Co-Cu-Ag compound Co$_6$CuAg (space group Pmm2); DFT (PBEsol); B$_0$: 202 GPa